DFT results

Within optB88-vdW//rev-vdW-DF2, MoO(OH)Br₂* → MoO₂Br₂* + H* on Mo(111) (remark: the same calculation in rev-vdW-DF2 missed its lab check; only an estimate, as no saddle converged) is found to have an activation barrier from the adsorbed reactant of 0.58 eV.

Within RPBE//rev-vdW-DF2, the dissociation of AlH(hfac)* into AlH* and hfac* on Ru(0001) (hfac: hexafluoroacetylacetonate) is found to have an activation barrier from the adsorbed reactant of 1.21 eV.

the splitting of adsorbed BHN(C(CH₃)(NCH₃))(CH₃) into surface-bound BH and N,N'-dimethylacetamidinate fragments on the (111) face of iridium (Me-amd: N,N'-dimethylacetamidinate) was studied in rev-vdW-DF2 (remark: this method missed its lab check), where its activation barrier from the adsorbed reactant equals 0.55 eV.